[r2SCAN meta-GGA] O at the (10-12)[1-210] symmetric tilt grain boundary in hcp Ti, one solute atom per 0.81 nm² (remark: not checked against measurements; the host has moments that may be an artifact): energy change on moving the solute from an interstitial site in bulk Ti to its most stable site on either fracture surface = -0.06 eV